| formula | space group | method | calculated min. direct gap minus E_g (TASK mGGA) [eV] |
|---|---|---|---|
| Li2BeGeSe4 | I-4 | TASK | 0.47 |
| InGeSe | R-3m | TASK | 0.00 |
| LiHg2GaS4 | I-42m | TASK | 0.00 |
| SrAgF4 | I4/mcm | TASK | 0.89 |